First-principles data

At the optB88-vdW//rev-vdW-DF2 level, the reaction IrO(chd)* → Ir(chd)* + O* on Ir(100) (chd: 1,3-cyclohexadiene) (remark: this method puts whole depositions too far uphill) shows a reaction energy relative to isolated adsorbed species, without coadsorbate interactions of -0.23 eV. According to r2SCAN+rVV10//rev-vdW-DF2, the reaction Rh(C2H4)2(acac)* → Rh(CH3C(O)CHC(CH2)O)(C2H4)2* + H* on Rh(100) (acac: acetylacetonate) (remark: this method puts whole depositions too far uphill) has a reaction energy relative to isolated adsorbed species, without coadsorbate interactions of -0.60 eV.